DFT results

compound, space group, system, method, remark, result, lab value
chalcopyrite lithium gallium telluride, I4̄2d, -, "HSE06+D3, of the electrons alone, at long wavelengths", -, birefringence 0.080; refractive index 2.562, -
N4 Sc3 Ti1, R3̄m, -, r2SCAN, -, bulk modulus 233 GPa, -
Cu1 Ni9 Ta2, P4/mmm, -, "r2SCAN, for the best-conducting or the mean polarisation", above a zero of ε1 at 0.39 eV that is too damped to count, energy of the lowest plasmon for the best-conducting or the mean polarisation 16.34 eV, -
CuAlTe2, I-42d, "temperature: 900, bands: hse06, doping: 19", r2SCAN's bands fitted to HSE06's (with spin-orbit coupling), -, "band gap of the bands used, in HSE06 with spin-orbit coupling, negative for an overlap 2.02 eV", -
InGeS, R-3m, -, r2SCAN+rVV10, -, density 4.81 g/cm³; energy above competing phases 22 meV/atom; cohesive energy 3.72 eV/atom, -
Ag4 Pt1, R3̄m, -, r2SCAN, -, shear modulus 41 GPa; Young's modulus 110 GPa, -
Ca2 O17 P6, P2₁, -, "at 0 K, r2SCAN+rVV10", -, largest clamped Pockels coefficient r 1.21 pm/V; largest clamped n³r 5.0 pm/V; clamped n³r over the permittivity along the field in the best direction 0.70 pm/V, -
orthorhombic perovskite gadolinium orthogallate, -, -, "HSE06, on the structure from r2SCAN", -, electronic permittivity in HSE06 4.17, -
MgSnO₃ (magnesium metastannate), Pbca, -, HSE06, -, calculated band gap 3.18 eV, "MgSnO3 (phase not stated): optical gap 3.38 eV (film, direct allowed, spray-deposited from 1:1 Mg:Sn solution, annealed at 500 C, Tauc plot)"
double perovskite LiPr₂OsO₆, -, -, r2SCAN, -, formation energy -2.65 eV per atom, -
Al1 Ga1 Te3, Cc, "temperature: 300, mass of: Al, mass: 69.7", "Boltzmann equation in the hybrid HSE06, with Al's mass set to 69.7", -, "mean lattice thermal conductivity at 300 K by the Boltzmann equation in HSE06, with one element's mass changed 3.71 W/(m K); lattice thermal conductivity in its best direction at 300 K by the Boltzmann equation in HSE06, with one element's mass changed 4.52 W/(m K); lattice thermal conductivity in its worst direction at 300 K by the Boltzmann equation in HSE06, with one element's mass changed 2.99 W/(m K); ratio of the best direction's lattice thermal conductivity to the worst's at 300 K by the Boltzmann equation in HSE06, with one element's mass changed 1.51; mean lattice thermal conductivity with one isotope of each element at 300 K by the Boltzmann equation in HSE06, with one element's mass changed 3.76 W/(m K); mean width of the phonons, as a share of their frequency, at 300 K by the Boltzmann equation in HSE06, with one element's mass changed 1.04 %", -
MgSb2O6, P42/mnm, "temperature: 300, grain: 50", PBEsol, -, lattice thermal conductivity in its best direction at 300 K by the Boltzmann equation in PBEsol 27.95 W/(m K); mean lattice thermal conductivity with one isotope of each element at 300 K by the Boltzmann equation in PBEsol 25.15 W/(m K); share of the heat-carrying phonons' scattering that is by four-phonon collisions at 300 K by the Boltzmann equation in PBEsol 3.5 %; free path beyond which half of the heat is carried at 300 K by the Boltzmann equation in PBEsol 103.3 nm; lattice thermal conductivity along a at 300 K by the Boltzmann equation in PBEsol 23.25 W/(m K); lattice thermal conductivity along b at 300 K by the Boltzmann equation in PBEsol 23.25 W/(m K), -
CaGa2S4, Cccm, -, "r2SCAN, of the electrons alone, at long wavelengths", -, birefringence 0.251; refractive index 2.273, -
In3GaSb4, P-43m, -, HSEsol, -, net magnetic moment 0.00 μB per atom, -
Hf3TaFe4, P4/mmm, -, OFR2, -, net magnetic moment 0.00 μB per atom, -
Al3 Ge4 Tb2, Cmce, -, PBEsol, -, bulk modulus 84 GPa, -
rutile tin dioxide, -, -, "r2SCAN with independent particles and HSE06's gap, at long wavelengths", -, long-wave birefringence by independent particles 0.078; long-wave refractive index by independent particles 1.93, "size of the birefringence 0.097 (cassiterite (rutile), at 589 nm), refractive index 2.03 (cassiterite, at 589 nm, mean index, natural mineral)"
CuAl2Se4, I-42m, -, linear response in r2SCAN, -, electron-phonon coupling λ 0.259, -
tetragonal BTO, -, -, DD-r2SCANH with spin-orbit coupling, -, excess of the least direct gap over the band gap by DD-r2SCANH 0.41 eV, -
C2 Cr1 Sc1, Pmmn, -, r2SCAN, -, density 4.87 g/cm³; energy above competing phases 21 meV/atom; cohesive energy 6.05 eV/atom; states at Fermi level 0.18 per eV per atom, -
ordered In₀.₁₂₅Ga₀.₈₇₅Sb, F4̄3m, -, r2SCAN+rVV10, -, net magnetic moment 0.00 μB per atom, -
Ge1 Mg1 Rb2 Te4, I4̄2m, -, HSE06, -, lattice thermal conductivity in its best direction at 300 K by the Boltzmann equation in HSE06 1.30 W/(m K), -
Al5 O12 Sc3, Ia3̄d, -, Boltzmann equation in r2SCAN, -, "mean width of the phonons, as a share of their frequency, at 300 K by the Boltzmann equation in r2SCAN 2.57 %", -
gugiaite (Ca₂BeSi₂O₇), -, -, r2SCAN, -, electronic permittivity by r2SCAN 2.85, -